Formula	Space group	Case	Theory	Result	experiment
NaCl-type CaSe	-	-	QSGW with the vertex	bandgap E_g (QSGW + vertex) 4.14 eV; E_g^dir (QSGW + vertex) 5.07 eV	band gap = 3.85 eV (NaCl type, single crystal, 2 K, indirect, X conduction band to Gamma valence band), smallest direct gap = 4.9 eV (NaCl structure, 2 K, at X)
Bi₂MgO₆	I4/m	-	r2SCAN	calculated VBM–CBM gap 1.18 eV	Bi2MgO6 (P42/mnm): optical gap = 1.61 eV (diffuse reflectance)
Ti₇Al₁₃	Pmmm	-	r2SCAN	highest magnetic moment on any atom 0.50 Bohr magnetons; saturation magnetization 0.01 T; abs((N_↑ − N_↓)/(N_↑ + N_↓)) at E_F 5 %; min(E_non-FM) − E_FM 19 meV per magnetic atom	-
Fe₁₀Si₆B	P3̄1m	H interstitial defect	r2SCAN	change in the cell's net magnetic moment due to a single hydrogen interstitial -1.23 Bohr magnetons; decrease in total magnetic moment on adding one H atom 1.23 Bohr magnetons	-
LiCdAlF₆	P6̄c2	-	HSE06	calculated VBM–CBM gap 7.52 eV	-
tetragonal MoO₂	-	-	r²SCAN+U	heat of formation -2.05 eV per atom	formation enthalpy = -130 kcal/mol (tetragonal, TiO2 type, 298 K)
ZnPTeO₅F	P2₁	-	r²SCAN+D4	magnetic moment per atom 0.00 μB/atom	-
Zr4Ni4Ge3Si	P-43m	-	HSE06	calculated VBM–CBM gap 0.88 eV	-
In₃₁MoSe₄₀S₈	P1	-	r²SCAN+rVV10	magnetic moment per atom 0.00 μB/atom	-
Cd₅Zn(SH)S₅Cl	Pmn2₁	-	r²SCAN+rVV10	volume 23.2 Å³ per atom	-
ZnTi(BO₃)₂	R3̄	-	r2SCAN	volume 9.1 Å³ per atom	-
tetragonal BaO₂	I4/mmm	-	r²SCAN+rVV10	ρ 5.73 g/cm³; energy relative to the most stable decomposition products -208 meV/atom; cohesive energy 4.78 eV per atom	density = 5.43 g/cm³ (tetragonal)
GeSb(PO₄)₃	R3̄	-	HSE06	calculated VBM–CBM gap 5.42 eV	-
Sr3Th2Sn2As6	P-3m1	-	HSEsol	magnetic moment per atom 0.00 μB/atom	-
Hf₂ON₂	Pnma	-	r2SCAN	bulk modulus B 249 GPa	-
NaMg₂GaTe₄	I4̄	-	r²SCAN+rVV10	heat of formation -0.81 eV per atom	-